Simulation summary

crystal; case; theory; remark; reaction energy (from the separated reactants to the adsorbed products) [eV]; reaction energy (from the separated reactants to the separated products) [eV]; reaction energy (from the separated reactants to the separated products, with the surface annealed) [eV]; desorption energy of the gaseous product [eV]
OH-terminated amorphous HfO2 (6.7 OH nm⁻²); reaction O-H* + RuCp2 → O-Ru(C5H5)* + CpH (RuCp2 = bis(cyclopentadienyl)ruthenium), simulation cell cross-section 1.19 nm²; optB88-vdW//r2SCAN+rVV10; "not checked against measurements; one patch of a glass that a learned potential made"; 0.10; 1.42; 1.06; 1.31